With ωB97M-V/C-PCM//B3LYP-D4, we obtain for the aqueous cleavage of the Ge-Ge bond of GeH2(GeH3)-GeH3 (a cluster model of germanium) by water (helped by F⁻) (with 3 extra water molecules treated explicitly, 1 mol L⁻¹ etchant, direct pathway involving no adduct) (remark: this method missed its lab check; no saddle was found, so a constrained structure stands in for it) a relative Gibbs free energy of transition state 1 at 25 °C (Ge–O bond making, Ge–Ge bond breaking and H transfer, separated reactants = 0) of 137.9 kJ/mol.

With DLPNO-CCSD(T)/CBS//B3LYP-D4 plus ωB97M-V/SMD solvation, we obtain for the aqueous cleavage of the Si-N bond of Si(OH)3-N(SiH3)2 (a cluster model of silicon nitride) by water (3 further explicit waters, in pure water, associative path) (remark: this method missed its lab check; in ωB97M-V/SMD it lies below a neighboring minimum, so is no barrier from that side) a G(TS1) − ΣG(isolated reactants) at 25 °C (Si–O bond formation and 2 H transfers) of 107.3 kJ/mol.

With ωB97M-V/SMD//B3LYP-D4, we obtain for aqueous Si-O scission with F⁻ as the etching species (Si(OSiH₃)₃-OSiH₃ cluster for SiO₂) (microsolvated by 3 extra waters, 1 mol/L etchant, associative route) (remark: this method missed its lab check; in ωB97M-V/SMD it lies below a neighboring minimum, so is no barrier from that side) a ΔG‡(TS1) vs. separated reactants (Si–F formation, 25 °C) of 42.7 kJ/mol.

With PBE0-D3(BJ)/SMD//B3LYP-D4, we obtain for the aqueous-phase oxidation of Si(GeH₃)(OH)₂-GeH₃ (a cluster representing SiGe) at the Si-Ge bond by the ClO⁻ ion (extra explicit H2O: 3, etchant: 1 mol/L, reaction type: multistep oxidation) (remark: this method missed its lab check; the vibrations don't confirm a saddle) a ΔG‡(TS1) vs. separated reactants (Si–O formation, 25 °C) of 45.0 kJ/mol.

With r2SCAN-D4/SMD//B3LYP-D4, we obtain for the aqueous-phase oxidation of In(OH)₂(H₂O)-AsH₂ (a model cluster for InAs) with Br₂ at the In-As bond (extra explicit H2O: 3, etchant: 1 mol/L, reaction type: multistep oxidation) (remark: this method missed its lab check; no saddle was found, so a constrained structure stands in for it; in ωB97M-V/SMD it lies below a neighboring minimum, so is no barrier from that side; includes the metal's uptake of water; the metal may hold too few waters) a Gibbs energy of the first transition state relative to the separated reactants (As-Br forms and Br-Br breaks, 25 °C) of 9.7 kJ/mol and a Gibbs energy of the second transition state relative to the separated reactants (As-Br forms and In-As breaks, 25 °C) of -172.3 kJ/mol.

With LC-ωPBE-D3(BJ)/SMD//B3LYP-D4, we obtain for aqueous-phase Si–H hydrolysis by H2O in the SiH(SiH₃)₂-H cluster model of Si (+3 explicit H2O, pure H2O, associative) (remark: this method missed its lab check; in ωB97M-V/SMD it lies below a neighboring minimum, so is no barrier from that side) a G(TS1) − ΣG(isolated reactants) at 25 °C (Si–O bond formation and 2 H transfers) of 122.2 kJ/mol.

With LC-ωPBE-D3(BJ)/SMD//B3LYP-D4, we obtain for the aqueous cleavage of the Si-N bond of SiF3-N(SiH3)2 (a cluster model of silicon nitride) by OH⁻ with N(CH3)4⁺ (3 further explicit waters, etchant at 1 mol/L, its parts already together, associative path) (remark: this method missed its lab check; no saddle was found, so a constrained structure stands in for it) a G_rel of the Si–O bond-forming, H-transfer transition state TS1 (25 °C, zero at separated reactants) of 30.7 kJ/mol.

With PBE0-D3(BJ)/SMD//B3LYP-D4, we obtain for the SiH₃–OSiH₃ + H2O reaction in aqueous solution (Si–O cleavage, cluster model of hydrogen silsesquioxane) (+3 explicit H2O, pure H2O, associative) (remark: this method missed its lab check; in ωB97M-V/SMD it lies below a neighboring minimum, so is no barrier from that side) a G(TS1) − ΣG(isolated reactants) at 25 °C (Si–O bond formation and 2 H transfers) of 78.6 kJ/mol and a ΔG(TS2, Si–O cleavage + 2 H transfers) vs. separated reactants at 25 °C of 77.7 kJ/mol.